First-principles data

HSE06 on r²SCAN geometries gives a Ga atom (bonded to 5 O; 3.37 Å from the defect) at an O vacancy holding two H (charge +2; as one H on metal and a hydroxyl; the missing O was bonded to 3 In and 1 Zn; nearest metals In at 2.0 Å, In at 2.3 Å, In at 2.4 Å, Zn at 2.4 Å and Zn at 3.0 Å) in amorphous InGaZnO4 (remark: such values missed their lab check; a learned potential made the glass) a quadrupole coupling C_Q of ⁷¹Ga of -23.3 MHz. r²SCAN predicts that a Ga atom (bonded to 4 O at 1.86 to 1.88 Å) in Ga<sub>2</sub>O<sub>3</sub> (amorphous) (sample 4, generated by quenching, no defect introduced) (remark: such values missed their lab check; a learned potential made the glass) has a quadrupole coupling C_Q of ⁷¹Ga of -19.6 MHz and a field-gradient asymmetry η of 0.58. r²SCAN gives a Ga atom (with a share of the trapped electrons; neighbours O at 1.92, 1.93 and 1.99 Å; nearest metal Zn at 2.52 Å; 1.44 Å from the defect) at an O vacancy (charge 0; the missing O was bonded to 1 In, 1 Ga and 1 Zn; nearest metals Ga at 1.4 Å, Zn at 1.6 Å, In at 2.4 Å, Ga at 3.1 Å and In at 3.4 Å) in amorphous 1:3:2 indium-gallium-zinc oxide (remark: such values missed their lab check; a learned potential made the glass; the sign means little, as η is near 1) a quadrupole coupling C_Q of ⁷¹Ga of -15.6 MHz and a field-gradient asymmetry η of 0.92.